Computed values

PBEsol gives Ga at the Σ7 (321)[-111] symmetric tilt grain boundary in bcc Mo (one solute atom per 0.93 nm²) (remark: the same calculation in r2SCAN missed its lab check) a solute segregation energy to the lowest-energy site from a substitutional site in bulk Mo (negative if bound) of -0.62 eV.